crystal  case  functional  remark  result
a-InGaZnO<sub>4</sub> (cooling rate 270 K/ps)  O atom (bonded to 2 In and 2 Zn; 2.79 Å from the defect) at an O vacancy (charge 0; the missing O was bonded to 1 In, 1 Ga and 2 Zn; nearest metals Ga at 1.5 Å, In at 1.9 Å, Zn at 2.2 Å, Zn at 2.5 Å and In at 3.5 Å)  HSE06 on r²SCAN geometries  such values missed their lab check; a learned potential made the glass  quadrupole coupling C_Q of ¹⁷O 2.34 MHz
amorphous InGaO_x (In/Ga = 3/1)  O atom (bonded to 3 In; 3.47 Å from the defect) at interstitial H (charge +1; as a hydroxyl; nearest metals In at 2.6 Å, In at 2.7 Å, In at 2.8 Å, Ga at 2.9 Å and In at 3.5 Å)  DFT (r2SCAN)  such values missed their lab check; a learned potential made the glass  quadrupole coupling C_Q of ¹⁷O 5.46 MHz; field-gradient asymmetry η 0.29
amorphous mixed oxide of indium, gallium and zinc in the atomic proportions 1:3:2  O atom (bonded to 2 Ga and 1 Zn; 3.08 Å from the defect) at an O vacancy holding one H (charge -1; as H on metal; the missing O was bonded to 3 Ga; nearest metals Ga at 1.4 Å, In at 2.1 Å, Zn at 2.4 Å, Ga at 3.3 Å and Ga at 3.4 Å)  DFT (r2SCAN)  such values missed their lab check; a learned potential made the glass; metals trap two of the electrons, and in HSE06 such forms are almost never as stable as charge +1  quadrupole coupling C_Q of ¹⁷O 6.17 MHz; field-gradient asymmetry η 0.22
amorphous In-Ga-Zn oxide (In:Ga:Zn = 2:1:1)  O atom (bonded to 1 Ga and 3 Zn; 3.64 Å from the defect) at an O vacancy (charge 0; the missing O was bonded to 1 In, 1 Ga and 1 Zn; nearest metals Zn at 1.5 Å, Ga at 1.7 Å, In at 2.1 Å, Ga at 2.9 Å and Zn at 3.5 Å)  LAK on r²SCAN geometries  such values missed their lab check; a learned potential made the glass  quadrupole coupling C_Q of ¹⁷O 3.71 MHz
amorphous Ga2O3  O atom (bonded to 3 Ga; 3.82 Å from the defect) at interstitial H (charge +1; as a hydroxyl; nearest metals Ga at 2.4 Å, Ga at 2.5 Å, Ga at 2.6 Å, Ga at 2.6 Å and Ga at 2.7 Å)  LAK on r²SCAN geometries  such values missed their lab check; a learned potential made the glass  quadrupole coupling C_Q of ¹⁷O 4.86 MHz
In<sub>2</sub>O<sub>3</sub> in the amorphous state  O atom (bonded to 3 In at 2.08 to 2.20 Å) (the lower in coupling of 2 such), quenched sample no. 1, free of defects  HSE06 on r²SCAN geometries  such values missed their lab check; a learned potential made the glass  quadrupole coupling C_Q of ¹⁷O 3.06 MHz
amorphous mixed oxide of indium, gallium and zinc in the atomic proportions 4:2:3  O atom (bonded to 4 In; 2.87 Å from the defect) at an O vacancy holding one H (charge +1; as H on metal; the missing O was bonded to 2 In and 1 Zn; nearest metals In at 2.0 Å, Zn at 2.1 Å, In at 2.1 Å, Ga at 3.5 Å and In at 3.5 Å)  HSE06 on r²SCAN geometries  such values missed their lab check; a learned potential made the glass  quadrupole coupling C_Q of ¹⁷O 2.55 MHz
amorphous InZnO_x (In/Zn = 1/2)  O atom (bonded to 2 In and 2 Zn at 1.96 to 2.24 Å), quenched sample no. 1, free of defects  r²SCAN with semicore states  such values missed their lab check; a learned potential made the glass  quadrupole coupling C_Q of ¹⁷O 3.30 MHz
amorphous In-Ga-Zn oxide (In:Ga:Zn = 1:1:2)  O atom (bonded to 1 Ga and 2 Zn; 3.21 Å from the defect) at an O vacancy (charge 0; the missing O was bonded to 2 In and 2 Zn; nearest metals Zn at 1.7 Å, In at 1.7 Å, In at 2.3 Å, Zn at 3.0 Å and Ga at 3.5 Å)  HSE06 on r²SCAN geometries  such values missed their lab check; a learned potential made the glass; the structure isn't a minimum in HSE06  quadrupole coupling C_Q of ¹⁷O 5.07 MHz
amorphous mixed oxide of indium, gallium and zinc in the atomic proportions 4:1:1  O atom (bonded to 2 In and 2 Ga; 2.98 Å from the defect) at an O vacancy (charge 0; the missing O was bonded to 2 In and 2 Ga; nearest metals Ga at 1.5 Å, Ga at 1.7 Å, In at 2.3 Å, In at 2.4 Å and Ga at 3.4 Å)  LAK on r²SCAN geometries  such values missed their lab check; a learned potential made the glass; the structure isn't a minimum in HSE06  quadrupole coupling C_Q of ¹⁷O -2.08 MHz
amorphous mixed oxide of indium, gallium and zinc in the atomic proportions 2:2:1  O atom (bonded to 2 In and 1 Ga; 1.88 Å from the defect) at interstitial H (charge -1; as a hydroxyl; nearest metals Zn at 2.5 Å, In at 2.7 Å, In at 2.8 Å, Ga at 2.9 Å and Zn at 2.9 Å)  LAK on r²SCAN geometries  such values missed their lab check; a learned potential made the glass; it may ionize in a larger cell; metals trap two of the electrons, and in HSE06 such forms are almost never as stable as charge +1; includes a lasting rearrangement of the glass; the sign means little, as η is near 1  quadrupole coupling C_Q of ¹⁷O -3.88 MHz
amorphous In-Ga-Zn oxide (In:Ga:Zn = 1:4:1)  O atom (bonded to 1 In and 2 Ga; 3.39 Å from the defect) at interstitial H (charge +1; as a hydroxyl; nearest metals In at 2.4 Å, Ga at 2.5 Å, Ga at 2.6 Å, Ga at 2.8 Å and Ga at 3.0 Å)  DFT (r2SCAN)  such values missed their lab check; a learned potential made the glass  quadrupole coupling C_Q of ¹⁷O 6.35 MHz; field-gradient asymmetry η 0.25
amorphous Ga-Zn oxide (Ga:Zn = 2:1)  O atom (bonded to 2 Ga and 2 Zn at 1.86 to 2.06 Å), defect-free, quenched sample 2  LAK on r²SCAN geometries  such values missed their lab check; a learned potential made the glass; the sign means little, as η is near 1  quadrupole coupling C_Q of ¹⁷O -2.40 MHz
amorphous InGaO_x (In/Ga = 1/2)  O atom (bonded to 1 In and 2 Ga; 3.01 Å from the defect) at an O vacancy (charge 0; the missing O was bonded to 1 In and 2 Ga; nearest metals Ga at 1.6 Å, Ga at 1.8 Å, In at 2.2 Å, Ga at 3.2 Å and Ga at 3.5 Å)  DFT (r2SCAN)  such values missed their lab check; a learned potential made the glass  quadrupole coupling C_Q of ¹⁷O 4.07 MHz; field-gradient asymmetry η 0.33
amorphous In-Ga-Zn oxide (In:Ga:Zn = 5:1:3)  O atom (bonded to 3 In; 3.15 Å from the defect) at interstitial H (charge +1; as a hydroxyl; nearest metals Zn at 2.2 Å, Ga at 2.4 Å, In at 2.5 Å, In at 2.8 Å and In at 2.9 Å)  HSE06 on r²SCAN geometries  such values missed their lab check; a learned potential made the glass  quadrupole coupling C_Q of ¹⁷O 5.44 MHz
amorphous InZnO_x (In/Zn = 1/3)  O atom (neighbours Zn at 2.01 Å (which has 3 O), Zn at 2.07 Å (4 O), Zn at 2.15 Å (4 O), In at 2.16 Å (5 O); 1.75 Å from the defect) at an O vacancy holding one H (charge +1; as H on metal; the missing O was bonded to 1 In and 3 Zn; nearest metals Zn at 1.7 Å, In at 2.1 Å, Zn at 2.2 Å, Zn at 2.5 Å and Zn at 3.1 Å)  LAK on r²SCAN geometries  such values missed their lab check; a learned potential made the glass  quadrupole coupling C_Q of ¹⁷O 2.98 MHz; field-gradient asymmetry η 0.61
amorphous In-Ga-Zn oxide (In:Ga:Zn = 1:2:1)  O atom (bonded to 1 In and 2 Ga; to 2 In and 1 Ga without the defect; 1.48 Å from the defect) at an O vacancy (charge +2; the missing O was bonded to 1 In and 2 Ga; nearest metals Ga at 2.0 Å, In at 2.4 Å, Ga at 2.6 Å, Zn at 2.6 Å and In at 3.2 Å)  DFT (r2SCAN)  such values missed their lab check; a learned potential made the glass; includes a lasting rearrangement of the glass  quadrupole coupling C_Q of ¹⁷O 5.39 MHz; field-gradient asymmetry η 0.35
amorphous mixed oxide of indium, gallium and zinc in the atomic proportions 5:1:6  O atom (bonded to 1 In and 2 Zn at 1.92 to 2.09 Å), quenched sample no. 1, free of defects  HSE06 on r²SCAN geometries  such values missed their lab check; a learned potential made the glass  quadrupole coupling C_Q of ¹⁷O 4.20 MHz
amorphous In-Ga-Zn oxide (In:Ga:Zn = 10:1:1)  O atom (of a hydroxyl; neighbours Ga at 1.95 Å (which has 4 O), In at 2.40 Å (6 O), In at 2.58 Å (6 O); H at 0.989 Å; 0.99 Å from the defect) at interstitial H (charge -1; as a hydroxyl; nearest metals Ga at 2.4 Å, In at 2.8 Å, In at 3.0 Å, In at 3.1 Å and In at 3.1 Å)  DFT (r2SCAN)  such values missed their lab check; a learned potential made the glass; metals trap two of the electrons, and in HSE06 such forms are almost never as stable as charge +1; includes a lasting rearrangement of the glass  quadrupole coupling C_Q of ¹⁷O 6.53 MHz; field-gradient asymmetry η 0.72